DFT results

Calculations on lanthanum europium hydride (LaEuH5) (space group #109) with r²SCAN yield an average Bader charge of La of 1.82 e, an average Bader charge of Eu of 1.51 e and an average Bader charge of H of -0.67 e.
Calculations on intermetallic TaCr2Pt8 (space group #71) with r²SCAN yield a cell volume per atom of 16 Å³ per atom.